| formula | space group | theory | remark | result |
|---|---|---|---|---|
| Mo₃Ru₂Cu | P4/mmm | PET-MAD-S 1.6 (machine-learned potential) | - | K0 222 GPa |
| NiSbAs | Pmn21 | PET-OMat-S (machine-learned potential) | without LO-TO splitting | highest Γ-point phonon frequency 253 cm⁻¹ |
| NiAu2Zn | P4mm | DFT-LDA | - | electronic density of states near the Fermi level (within about 0.2 eV) 0.435 states/eV per atom; ⟨vF⟩ 6.834 10⁵ m/s |
| CsKBiF6 | P3m1 | mBEEF | - | atomic volume 19.1 Å³/atom |